MgPd3P (P21/m) by GGA-PBEsol => volume 15.3 Å³ per atom